1. MgO (Fm-3m), Sb on Mg's site, charge -1, no free-carrier scattering, 1e20 defects/cm³, 300 K, relaxation-time approximation: PBEsol (partly with r²SCAN force constants) + T-matrix and Boltzmann transport (remark: the same calculation in r2SCAN missed its lab check on dopants that give free carriers; the defect's scattering is probably a little low; may not be converged in the phonon mesh) phonon frequency (below which 50% of the heat is carried) 7.7 THz, phonon mean free path (below which 50% of the heat is carried) 10 nm
2. gaseous MoOF2, name: difluorooxomolybdenum: G0W0@ωB97X-D3(BJ)//ωB97X-D3(BJ) (remark: not checked against measurements) binding energy of occupied level 7 (counted from the highest, with levels of like energy grouped) 15.0 eV, binding energy of occupied level 8 (counted from the highest, with levels of like energy grouped) 15.2 eV, binding energy of occupied level 9 (counted from the highest, with levels of like energy grouped) 15.8 eV, binding energy of occupied level 10 (counted from the highest, with levels of like energy grouped) 16.1 eV, binding energy of occupied level 11 (counted from the highest, with levels of like energy grouped) 16.4 eV, binding energy of occupied level 12 (counted from the highest, with levels of like energy grouped) 16.7 eV
3. amorphous In-Ga-Zn oxide (In:Ga:Zn = 2:2:1), In atom (bonded to 5 O; 3.20 Å from the defect) at interstitial H (charge +1; as a hydroxyl; nearest metals In at 2.7 Å, Zn at 2.9 Å, In at 3.0 Å, Zn at 3.0 Å and In at 3.0 Å): DFT-r2SCAN (remark: such values missed their lab check, which had only other elements; a learned potential made the glass; includes a lasting rearrangement of the glass) quadrupole coupling C_Q of ¹¹⁵In 178 MHz, field-gradient asymmetry η 0.81
4. TiSi (Pnma), Ir migration by the vacancy mechanism, on Si's site, paired with a vacancy of Si, axes b < c < a: PBEsol on r²SCAN geometries (remark: the same calculation in r2SCAN missed its lab check; an upper bound) activation energy of diffusion at a fixed vacancy concentration 2.31 eV
5. NbSi2 (P6222), interstitial O next to a vacancy of Nb: DFT-r2SCAN (remark: another form has nearly the same energy) relaxation volume (243-site supercell) 1.0 Å³, distance from the defect atom to the nearest Si atom 1.73 Å, distance from the O defect atom to the center of the vacant site 1.51 Å, Bader charge of the O defect atom -1.66 e
6. 2H-aluminum nitride, V_Al-Zn_Al pair, net spin 3 μB at charge +1 and 2 μB at charge 0: HISS (remark: the same atoms are lower as another defect; the spin is unsure; may be a broken-symmetry spin state; such values missed their lab check) relaxation energy (charge +1, from the geometry of charge 0) 0.82 eV, Huang Rhys factor (charge +1, from the geometry of charge 0) 22, effective phonon energy (charge +1, along the +1/0 configuration coordinate) 30 meV, relaxation energy (charge 0, from the geometry of charge +1) 1.01 eV, Huang Rhys factor (charge 0, from the geometry of charge +1) 22, effective phonon energy (charge 0, along the +1/0 configuration coordinate) 40 meV
7. monoclinic zirconia, Y_Zr-Ta_Zr pair, charge +1, spin 1/2, about C1 symmetry, nucleus: Y with 7 O at 2.18 to 2.36 Å, part of the defect, 2.36 Å from the atom with the most spin: DD-PBE0 on HSE06 geometries net spin on the atom (in its Voronoi cell) -0.005 electrons
8. short-circuited NiAl/PbZr0.5Ti0.5O3/NiAl (001) heterostructure with Ni-terminated NiAl and with PbZr0.5Ti0.5O3 in the tetragonal P4mm phase, 17 cation planes thick, ending in (Zr,Ti)O2, ordered alloy, CsCl-type NiAl strained to fit the film, abrupt single-domain model: HSE06 band edges on the r²SCAN+rVV10 line-up (remark: this method missed its lab check; carriers spilled into the film in r2SCAN+rVV10, so barriers and fields reflect a pinned band edge, not the interface) electron barrier (interface that the polarization points away from) 1.57 eV, electron barrier (interface that the polarization points toward) 0.16 eV, hole barrier (interface that the polarization points away from) 1.99 eV, hole barrier (interface that the polarization points toward) 3.39 eV
9. As dangling bond (backed by three Ga) with added OH near the interface of HfO2 on GaAs(110), 1.1 Å into the GaAs from interface 2, the lower (110) face of GaAs against HfO2: DFT-HSE06 (remark: one site in one model; the site was built around H, so may be tight; a lower structure may be missing; the passivant also bonds to other atoms; its depth differs with its charge; not checked against measurements) binding energy (positive if bound) relative to a free OH radical (charge 0 before and after) 3.04 eV
10. Bi substituting for Au at the Σ7 (321)[-111] symmetric tilt grain boundary in fcc Au, one Bi atom per 0.32 nm² of boundary, pulled along its normal at 0 K with the lateral lattice held, 44-site bicrystal 5.1 Å across at its narrowest with boundaries 12 Å apart, strain counted from the clean bicrystal's length, tension positive: DFT-PBEsol (remark: not fully relaxed) normal stress (at 15% strain) 6.6 GPa, normal stress (at 18% strain) 6.3 GPa, normal stress (at 21% strain) 6.2 GPa
11. Nb diffusion along the Σ7 (21-30)[0001] symmetric tilt grain boundary in hcp Ru: RPBE (remark: the same calculation in r2SCAN missed its lab check; may depend on the cell's width) activation energy including any defect formation (along [0001]) 3.13 eV, activation energy in the easiest direction minus the bulk's -1.59 eV, activation energy in the easiest direction minus the bulk's, plus the segregation energy -2.64 eV
12. first-order saddle point on the gas-phase protolysis pathway from Mo(CH3O)Cl3 + CH3OH to Mo(CH3O)2Cl2 + HCl, triplet path: ωB97X-D3(BJ) Mo-Cl distance (breaking bond) 2.61 Å, Mo-Cl Mayer bond order (breaking bond) 0.50, H-O distance (breaking bond) 1.36 Å, H-O Mayer bond order (breaking bond) 0.24, Mo-O distance (forming bond) 1.94 Å, Mo-O Mayer bond order (forming bond) 0.70
13. BN (F-43m), recoiling B atom, bonded to 4 N, 184-atom cell at 0 K, kicked along [0.27 -0.77 1], 48° from pointing at a bonded neighbour, on a line that passes 0.6 Å from the B atom 2.5 Å ahead: r²SCAN molecular dynamics (remark: not checked against measurements) threshold displacement energy (for any lasting damage) 112 eV, threshold displacement energy (for a Frenkel pair, not necessarily of the struck atom) 112 eV
14. protolytic elimination of HF from SiF2I2 + HI to form SiFI3 in the gas phase: r²SCAN-D4//ωB97X-D3(BJ) reaction enthalpy at 298 K 72.8 kJ/mol
15. hydroxylated monoclinic HfO2(-111), with 2.3 terminal OH and 2.3 bridging OH per nm², O atom (bonded to C and Si) of intact adsorbed SiPh(OMe)3, coverage 0.76 per nm²: HSE06 ΔSCF on r²SCAN+rVV10 geometries (remark: not checked against measurements) core-level O 1s binding-energy shift (relative to O bonded to C and Si in gaseous SiPh(OMe)3, 1.42 and 1.63 Å from its heavy neighbours) -1.26 eV
16. the reaction Rh(C2H4)2(acac)* → Rh(C2H4)2* + acac* on Rh(211) precovered with 7.9 O per nm², 1.78 nm² cell, acac: acetylacetonate: optB88-vdW//rev-vdW-DF2 (remark: the same calculation in rev-vdW-DF2 missed its lab check on clean surfaces' barriers; the barrier may be too high, as the path starts above the reactants' lowest state; the saddle has no imaginary mode on a rigid slab; the layer rearranges into a higher form than its reference, and a lower one may exist; DFT didn't follow the whole path; it binds differently on the clean surface) energy of the transition state less that on the clean surface, both relative to the gas 1.98 eV